Simulation summary

Formula  Symmetry  Method  Bulk modulus [GPa]  observed
CaLaPd2  Pmc21  r2SCAN  64  -
Pt19Ag6Au5B4  P1  r2SCAN  197  -
Fe2Pd5Pt2  C2/m  r2SCAN  198  -
ZnBe3Te4  P63mc  r2SCAN+rVV10  58  -
NiAs-type PdSb  -  r2SCAN  115  -
Mn4Pt12B  Im-3m  r2SCAN  221  -
half-Heusler TiCoSb  F-43m  r2SCAN  154  -
RbPbCl3  Pnma  PBEsol  22  -
Co4GaGeAs2  Pm  r2SCAN+rVV10  159  -
KNiO  Fmmm  r2SCAN  34  -
CaNbO3  P-1  r2SCAN  139  -
Hf4Nb4TlSi8Sb4Te4  Cmmm  r2SCAN  64  -
Mg2Ni3Cu  R-3m  r2SCAN  129  -
Ti4Hg2AlN2  R3m  r2SCAN  143  -
WRe4C3  P-6m2  r2SCAN  419  -
L21 Mn2TiSi  -  r2SCAN  215  -
Ca3MoO6  P21/c  r2SCAN  130  -
pseudowollastonite-type BaGeO3  -  r2SCAN  63  -
TaSe3  P21/m  r2SCAN+D4  44  -
V4Mn5Al  P4/m  r2SCAN  93  -
β-HfMo2O8  C2/c  r2SCAN  107  -
Pt3Sn  P63/mmc  r2SCAN  217  -
RbBaZnIO6  F-43m  r2SCAN  116  -
ScTa2N  I4/mmm  r2SCAN  199  -
YFe11Si  Imm2  PBEsol  159  -
CuInSe2  P2/m  r2SCAN+rVV10  37  CuInSe2 (chalcopyrite, I-42d): bulk modulus = 48 GPa
CsNb4Si4Sb4  Cmmm  r2SCAN+rVV10  49  -
Sc4SbSe2  Cmcm  r2SCAN  81  -
CsKSi2  I41/acd  r2SCAN+rVV10  19  -
Ta2WC3  P63/mmc  r2SCAN  355  -
NaCaAsO4  Cmcm  r2SCAN+rVV10  84  -
Co3NiPt4  P4mm  r2SCAN  235  -